Computed values

When Ru transport along the Σ11 (113)/[1-10] symmetric tilt grain boundary in face-centred cubic Cu is calculated with r2SCAN (remark: this method missed its lab check), the diffusion barrier of the Ru_CuV_Cu pair along [1-10] is 0.63 eV and the diffusion barrier of the Ru_CuV_Cu pair along [33-2] is 1.09 eV.